Calculated properties

DFT (r2SCAN) run on As2 Eu1 Zr1 in No. 166 finished: absorption cross section per unit volume of a small sphere in water from 400 to 700 nm = 16 μm²/μm³, absorption cross section per unit volume of a small sphere in water from 700 to 1350 nm = 7.0 μm²/μm³